Simulation summary

α-cristobalite SiO2(101) surface with 4.9 single silanol groups per nm², band of the bend of OH bonded to Si (mixed with the motion of the slab's own bonds; Si-O stretch of OH bonded to Si; 2 modes per cell) at the reacting site before the step O-H* + GaMe3 → O-GaMe2* + CH4, 1.6 nm² per periodic cell by r2SCAN+rVV10 (remark: such values missed their lab check in r2SCAN+rVV10) => lowest harmonic frequency in the band 957 cm⁻¹, maximum harmonic wavenumber among the band's modes 983 cm⁻¹
Si(100)-(2×1), with one OH and one H on each dimer, and every OH on the same side of the row, band of the skeletal bend at N bonded to two C and Hf (mixed with the skeletal bend at Hf bonded to three N and O; 2 modes per cell) at the reacting site after the step O-H* + Hf(NEtMe)4 → O-Hf(NEtMe)3* + HNEtMe, 1.2 nm² cell by r2SCAN+rVV10 (remark: the product may have lower forms) => lowest harmonic frequency in the band 421 cm⁻¹, maximum harmonic wavenumber among the band's modes 436 cm⁻¹
β-Si3N4(0001) with NH2 and NH coverages of 6.0 and 6.0 nm⁻², band of the bend of NH bonded to two Si (2 modes per cell) at the reacting site before the step N-H* + SiH2I2 → N-SiH2I* + HI, 1.5 nm² per periodic cell by r2SCAN+rVV10 (remark: such values missed their lab check in r2SCAN+rVV10) => lowest harmonic frequency in the band 1206 cm⁻¹, maximum harmonic wavenumber among the band's modes 1220 cm⁻¹, ω_harm for an E-field along the surface normal 1220 cm⁻¹, harmonic frequency ω as probed by a surface-parallel IR field 1210 cm⁻¹
bare (0001)-oriented Ru, band of the torsion of CH3 bonded to Ru and Si (2 modes per cell) at the reacting site before the step Cl* + SiMe3* → SiMe3Cl (earlier: SiMe3Cl dissociates at its bond to Cl), 1.0 nm² per periodic cell by r2SCAN+rVV10 (remark: such values missed their lab check in r2SCAN+rVV10) => lowest harmonic frequency in the band 328 cm⁻¹, maximum harmonic wavenumber among the band's modes 339 cm⁻¹
Ge(100)-(2×1)-H phase with all dimers doubly occupied as H–Ge–Ge–H, band of the antisymmetric deformation of CH3 bonded to N (mixed with the antisymmetric deformation of CH3 bonded to C; scissor of CH2 bonded to C and N; the higher in wavenumber of 2 such; 4 modes per cell) at the reacting site after the step Ge-H* + Hf(NEtMe)4 → Ge-Hf(NEtMe)3* + HNEtMe, 1.3 nm² per periodic cell by r2SCAN+rVV10 (remark: the product may have lower forms) => lowest harmonic frequency in the band 1493 cm⁻¹, maximum harmonic wavenumber among the band's modes 1506 cm⁻¹
AlN(10-10) fully covered with Al–NH2 and N–H groups (one adsorbate per top-layer Al or N), band of the antisymmetric C-H stretch of CH3 bonded to Si (6 modes per cell) at the reacting site after the step N-H* + SiMe3(NMe2) → N-SiMe3* + HNMe2, 0.9 nm² per periodic cell by r2SCAN+rVV10 (remark: the product may have lower forms) => lowest harmonic frequency in the band 3071 cm⁻¹, maximum harmonic wavenumber among the band's modes 3118 cm⁻¹, ω_harm for an E-field along the surface normal 3093 cm⁻¹, harmonic frequency ω as probed by a surface-parallel IR field 3086 cm⁻¹
hydroxylated monoclinic HfO2(-111) slab carrying 2.3 bridging and 2.3 terminal OH groups per square nanometer, band of the umbrella of CH3 bonded to Si (3 modes per cell) at the reacting site after the step O-H* + SiMe3(NMe2) → O-SiMe3* + HNMe2, 1.3 nm² per periodic cell by r2SCAN+rVV10 (remark: such values missed their lab check in r2SCAN+rVV10; the product may have lower forms) => lowest harmonic frequency in the band 1261 cm⁻¹, maximum harmonic wavenumber among the band's modes 1271 cm⁻¹, ω_harm for an E-field along the surface normal 1270 cm⁻¹, harmonic frequency ω as probed by a surface-parallel IR field 1263 cm⁻¹
GaAs(110) fully covered with Ga–OH and As–H groups (one adsorbate per top-layer Ga or As), band of the bend of AsH bonded to three Ga (12 modes per cell), 1.4 nm² per periodic cell by r2SCAN+rVV10 => lowest harmonic frequency in the band 535 cm⁻¹, maximum harmonic wavenumber among the band's modes 572 cm⁻¹